Simulation summary

[r2SCAN+rVV10] Ag2CdSnSe2S2 (#5): enthalpy of formation = -0.41 eV atom⁻¹
[r2SCAN+rVV10] Ag2CuAsSe4 (I-4): volume = 23.9 Å³ per atom
[DFT-r2SCAN] VFe14Al (#65): shear modulus = 78 GPa, tensile modulus = 202 GPa
[DFT-HSE06] zinc-blende cadmium monosulfide (#216): calculated minimum direct energy gap = 2.14 eV; vs lab value: band gap = 2.4 eV (sphalerite)
[DFT-r2SCAN] V3SiC2 (P63/mmc), dilute As solute: solution energy of As on the C site = 2.72 eV, solution energy of As on the C site at saturation = 3.08 eV, volume change per As atom substituting for C = 15.4 Å3
[B3LYP] La16Bi16O47S (#1): enthalpy of formation = -2.41 eV atom⁻¹
[DFT-HSE06] Si2Se (P2/c): calculated energy band gap = 0.86 eV
[DFT-HSE06] RbPrCdTe3 (Cmcm) (remark: 4f levels left out): calculated minimum direct energy gap = 2.19 eV, calculated energy gap including spin-orbit interaction = 1.88 eV
[r2SCAN+rVV10] Cd2ZnTe2Se (Cmc21), interstitial Co: ΔV on adding one Co atom = 20.2 Å3, change in total magnetization of the cell upon insertion of one Co atom = 1.5 μB
[G0W0 with spin-orbit coupling] LaAsSe4 (P-1): calculated energy band gap = 1.33 eV
[the study of doping limits (r2SCAN, against HSE06's band edges)] LuGaO3 (#185): CBM energy minus n-type Fermi-level pinning energy = -0.33 eV, p-type doping limit relative to the valence band maximum = 1.34 eV, minimum of the electron and hole doping limits = -0.33 eV
[DFT-r2SCAN] Li2Mn4N3 (P21/c): enthalpy of formation = -0.52 eV atom⁻¹
[r2SCAN+rVV10] Pd (Fm-3m): site magnetic moment (max.) = 0.44 μB, magnetization = 0.33 T, absolute DOS spin polarization at EF = 77 %, lowest energy among non-FM spin configurations, referenced to FM = 11 meV per magnetic atom
[DFT-r2SCAN] BeCdGe2As4 (I-4), (100) surface: χ (semilocal DFT) = 4.28 eV, IE (semilocal DFT) = 4.92 eV
[DFT-r2SCAN] Hf2Ta2Rh(107) (#139): work function Φ = 4.23 eV
[DFT-r2SCAN] Tb5Ge3C (#193) (remark: 4f levels left out): calculated energy band gap = 0.00 eV
[DFT-r2SCAN] B2 ScCu (Pm-3m): enthalpy of formation = -0.27 eV atom⁻¹
[DFT-r2SCAN] Mg2Cu3Zn (#194): volume = 14.4 Å³ per atom
[DFT-PBEsol] Ba3Ti2O6(001) (#139): E_surf = 0.35 J/m²
[DFT-r2SCAN] Mo2Pd3(001) (#139): DFT-r2SCAN adsorption energy of atomic oxygen = 1.323 eV, r2SCAN-calculated adsorption energy E_ads for OOH = 3.38 eV, difference in adsorption energy (O minus OOH) at the r2SCAN level = -2.06 eV
[DFT-r2SCAN] Pd5Zn2As(201) (#55): E_surf = 1.19 J/m²
[DFT-r2SCAN] Sc2MoO6 (#136): volume = 11.7 Å³ per atom
[r2SCAN+rVV10] β-zirconium nitride iodide: enthalpy of formation = -1.65 eV atom⁻¹
[DFT-r2SCAN] TiTa4W3 (#160): total magnetic moment per atom = 0.00 Bohr magnetons per atom